Simulation summary

Calculations on a surface O atom (bonded to 2 Al, and to Zr of the adsorbate; 0.2 Å above the adsorbate-free surface's top heavy atom; one of 2 alike) beside reacted ZrCl4 (split into Cl3Zr (on Al and O) and Cl (on Al)) on bare amorphous Al2O3 (coverage 0.90 per nm²) with r2SCAN+rVV10 (remark: one small patch, and a learned potential made the glass; other products may be lower) yield a shortest O–Al bond of 1.76 angstrom, a longest O–Al bond length of 1.89 angstrom and a r(O_surf–Zr_ads) of 2.14 angstrom.